Simulation summary

Within r2SCAN, AlGaZnO4 in Imma, No. 74 is found to have an electronic contribution to the dielectric constant from r2SCAN of 3.53.

Within r2SCAN, half-Heusler NiScSb is found to have an electronic contribution to the dielectric constant from r2SCAN of 16.59.